Computed values

r2SCAN+D3(BJ) run on tetragonal Al₂GeSe in I-42d, (001) in-plane biaxial strain of -2.4% finished: mean electron mass = 0.33 m_e
HSEsol run on hexagonal Nb₃AlN₂ in P6₃/mmc finished: bulk modulus = 238 GPa
LDA run on tetragonal HfVSb in I4/mmm finished: calculated band gap = 0.00 eV
HSE06 run on monoclinic Ag₂CdGeS₃Te in Cm finished: lattice constant a = 8.327 Å, lattice constant b = 8.060 Å, lattice constant c = 7.247 Å, density = 5.142 g/cm³, mean distance to the nearest neighbour = 2.401 Å
vdW-DF-C09 run on cubic LiZrRhGe in F-43m finished: lowest optical phonon at the zone centre (negative if imaginary) = 182.9 cm⁻¹
mBEEF run on monoclinic PdAgBr₆ in C2/m finished: density of states within about 0.2 eV of the Fermi level = 0.350 states/eV per atom
r2SCAN run on SnS₂, ultrathin sheet, both in-plane lattice constants changed by +3% finished: electron affinity = 5.30 eV
LDA run on Ga3Al5PAs7 in Pm (remark: doubtful: it includes the strain energy of another functional's geometry) finished: energy of formation = -0.42 eV/atom